Computed values

Si4O5N2/Si(001), Si atom (bonded to 1 O at 1.65 Å and 3 Si at 2.32 to 2.36 Å; 3.7 Å from the defect's centre; 2.5 Å into the Si from the interface) at an N vacancy (charge 0; spin moment 1 μB; 1.0 Å into the amorphous Si4O5N2 from the interface) in a stack
functional: PBEsol ΔSCF on HSE06 geometries
remark: atoms' shifts narrowly missed their lab check; one small model of the interface; the mean of any spin-split line; atoms move off their sites; the frozen core made Si's shifts 12% too large in test molecules
Si 2p binding energy shift with respect to the average in the interior of defect-free silicon: 0.38 eV